Calculated properties

LiBa2Mg2Al5N8 in P-1; hybrid DFT (HSE06); calculated Eg: 3.56 eV
yttrium aluminum sulfide (YAlS3) in No. 15; hybrid DFT (HSE06); calculated Eg: 3.35 eV